First-principles data

Ag2Se (No. 63), started as Cmcm / LDA / Hill-averaged shear modulus G_H 11.60 GPa / E_Hill 31.44 GPa / Poisson's ratio (Voigt–Reuss–Hill average) 0.355 / longitudinal acoustic velocity (polycrystalline average) 2.562 km s⁻¹ / transverse acoustic velocity v_T in polycrystalline form 1.216 km s⁻¹ / Debye temperature from elastic constants 148.1 K [experiment: Ag2Se (P212121): Debye temperature 141 K (298 K)]
I4LiNa3 (No. 166) / PBE / Hill-averaged shear modulus G_H 8.52 GPa / E_Hill 21.73 GPa / elastic constant C11 26.11 GPa / elastic constant C12 11.19 GPa / elastic constant C13 10.75 GPa
Ag2CdTl (Pmm2) / LDA / density of states within about 0.2 eV of the Fermi energy 0.306 states/eV per atom / ⟨v_F⟩ 9.932 10⁵ m/s
FeNi9Pt2 (No. 123), +3% biaxial strain in the (110) plane, other dimensions held / LDA (VWN) / density of states within about 0.4 eV of the Fermi energy 1.369 states/eV per atom / spin polarization near the Fermi level -50.91 % / max. atomic spin moment m_s 2.853 Bohr magnetons